Task: estimate the DFT (r2SCAN) result for rhombohedral CaIn2PbCl6 in R3.
Answer: hole effective mass (harmonic mean over directions) 2.630 m₀

Q: What does DFT (PBEsol) give for orthorhombic MnFe8Pd2Ni in Pmm2 (remark: doubtful)?
A: The average volume per atom is 12 Å3/atom.

Task: estimate the DFT (PBEsol) result for triclinic ZnCdMnNbO6 in P1 ((010)-layered antiferromagnetic order).
Answer: net magnetization 0.0 μB per atom

Q: What does DFT (PBEsol) give for tetragonal Ag4Al3 in I4mm?
A: The calculated energy gap is 0.0 eV.

Task: estimate the DFT (PBEsol) result for tetragonal Mn5Ga3 in I4/mcm.
Answer: average volume per atom 13 Å3/atom

Experiment gives unstrained Bi (R-3m) a smallest direct gap of 0.01 eV (0 K, L-point gap of a semimetal, indirect band overlap).
Q: What does TASK give for rhombohedral Bi in R-3m (+2% biaxial strain in the (10-10) plane, other dimensions held)?
A: The calculated energy gap is 0.0 eV.

Task: estimate the DD-PBE0 result for rhombohedral Ba3SiS4O in R3m (at a pressure of 2 GPa).
Answer: calculated energy gap 4.5 eV

Task: estimate the hybrid DFT (HSE06) result for trigonal CdHg3Zn4Se8 in P3m1 (under biaxial strain of +1.6% in the (10-10) plane, other dimensions fixed).
Answer: calculated min. direct gap 0.591 eV, energy relative to the unstrained structure 5.158 meV per atom and average of the two in-plane principal stresses (tension taken as positive) 1.906 GPa

Q: What does EV93 give for orthorhombic VCoSi in Pnma (+1.8% [100]/[010] shear strain)?
A: The density of states N(E) averaged over approximately EF ± 0.4 eV is 0.715 states/eV per atom.

Q: What does PET-MAD-S 1.6 (machine-learned potential) give for tetragonal CsPbBr3 ((001) in-plane biaxial strain of +2.4%)?
A: The energy relative to the unstrained structure is 5.182 meV per atom and the average of the two in-plane principal stresses (tension taken as positive) is 0.787 GPa.

Task: estimate the PET-OMat-S+D3(BJ) (machine-learned potential) result for trigonal La2CCl2 in P-3m1.
Answer: C44 13.34 GPa and Voigt-Reuss-Hill Poisson ratio ν_VRH 0.270

Task: estimate the DFT (PBEsol) result for rhombohedral AgBr3 in R-3m (remark: doubtful: the gap is so narrow that the bands may be crossed or inverted).
Answer: calculated energy gap 0.0 eV